| crystal | symmetry | case | functional | E_vac − E_VBM [eV] |
|---|---|---|---|---|
| SnGeBi4Te8 | - | sheet | N12-SX | 5.00 |
| In5N2AsSb2 | Cm | (010) face, film thickness 6.0 Å | PBEsol | 4.89 |
| InGaPAs | Pmm2 | (010) surface, 14.2 Å film | PBEsol | 4.86 |
| MgZn2O3 | P-3m1 | (11-20) face, film thickness 6.0 Å | HISS | 6.34 |